{"compound": "KLaSn2O6", "space_group": "P4/mmm", "method": "PBEsol", "volume [Å³/atom]": 13.4}